Pt6LiB (R-3) | DFT (r2SCAN) | volume 14.2 Å³ per atom
Co2Sr3O5Cl2 (Immm) | r2SCAN+U+rVV10 | total magnetic moment per atom 0.00 μB/atom
NaNbB2O6 (R-3c) | DFT (r2SCAN) | formation energy per atom -2.64 eV atom⁻¹
scheelite-type TcKO4, without spin polarization | DFT (r2SCAN) | ρ_calc 3.31 g/cm3 | cohesive energy per atom 4.93 eV atom⁻¹
CsVF3 (P63/mmc) | r2SCAN+U | volume 16.8 Å³ per atom
MnBaPF (P4/nmm) | DFT (r2SCAN) | ρ_calc 4.87 g/cm3 | decomposition energy ΔEd (compound minus competing phases) -18 meV atom⁻¹ | cohesive energy per atom 4.63 eV atom⁻¹
MnSiF7 (P2_1) | r2SCAN+U+rVV10 | total magnetic moment per atom 0.00 μB/atom
Pb2Zr2Hf3C4 (R-3m) | DFT (r2SCAN) | formation energy per atom -0.83 eV atom⁻¹
AuTlI2 (C2/m) | hybrid DFT (HSE06) | calculated minimum vertical gap between the valence and conduction bands 4.05 eV | ρ_calc 4.88 g/cm3 | decomposition energy ΔEd (compound minus competing phases) 31 meV atom⁻¹
VK2F4 (I4/mmm) | r2SCAN+U | total magnetic moment per atom 0.00 μB/atom
Mn3CuLi2O8 (C2/m) | DFT (PBE) | formation energy per atom -1.66 eV atom⁻¹
SrSe11O23 (P1) | r2SCAN+rVV10 | total magnetic moment per atom 0.00 μB/atom
NbMnB (P-62m) | DFT (r2SCAN) | formation energy per atom -0.50 eV atom⁻¹
rock-salt ZrAs | DFT (r2SCAN) | total magnetic moment per atom 0.00 μB/atom
C54 TiSi2 | DFT (r2SCAN) | ρ_calc 4.12 g/cm3 | decomposition energy ΔEd (compound minus competing phases) 25 meV atom⁻¹ | N(EF) 0.36 per eV per atom; vs experiment: density 4 g/cm³ (300 K)
Li2LaAs2 (I4/mmm) | DFT (PBE) | total magnetic moment per atom 0.00 μB/atom